First-principles data

With DFT (r2SCAN), we obtain for wurtzite Al0.67Sc0.33N with Hf on 18.8% of the cation sites and compensating vacancies on 6.25% of the cation sites (stress-free, one quasi-random Al20Sc16Hf9N48 cell) (remark: not checked against measurements) an a lattice parameter of 3.477 Å and a c-axis length of 4.623 Å.
With r2SCAN+rVV10, we obtain for Sc- and F-doped o-HfO2 (Pca2₁), Sc on 6.25% of cation sites and F on 3.12% of anion sites (stress-free, one quasi-random Hf30Sc2O62F2 cell) (remark: not checked against measurements) an a lattice parameter of 5.229 Å, a unit-cell dimension along the b axis of 5.018 Å and a c-axis length of 5.049 Å.
With DFT (PBEsol), we obtain for polar orthorhombic (Pca21) Hf0.5Zr0.5O2 with Ba on 3.12% of the cation sites and compensating vacancies on 1.56% of the O sites ((111) film at +1% biaxial strain, one quasi-random Zr16Hf15BaO63 cell) (remark: not checked against measurements) an a lattice parameter of 5.284 Å, a unit-cell dimension along the b axis of 5.060 Å and a c-axis length of 5.097 Å.
With r2SCAN+rVV10, we obtain for cubic zinc-blende AlN with 16.7% of the cations substituted by In (stress-free, one quasi-random Al40In8N48 cell) (remark: not checked against measurements) an a lattice parameter of 4.464 Å.